Computed values

Crystal & Space group & Case & Method & Remark & Result \\
\hline
Cu$_{2}$HgRuSe$_{4}$ (copper mercury ruthenium selenide) & P2$_{1}$ & - & r²SCAN+rVV10 & - & average volume per atom 19.5 Å³ per atom \\
Ca3Co2O5 & R-3m & - & r²SCAN+U & the magnetic order is undecided & magnetic moment per atom 0.00 μB per atom \\
ZrMoGa$_{3}$ intermetallic & Pc & - & DFT-PBEsol & - & magnetic moment per atom 0.00 μB per atom \\
AgScO2 & R-3m & (01-12) surface & DFT-r2SCAN & perhaps lowered by a distortion & surface energy γ 0.74 J/m2 \\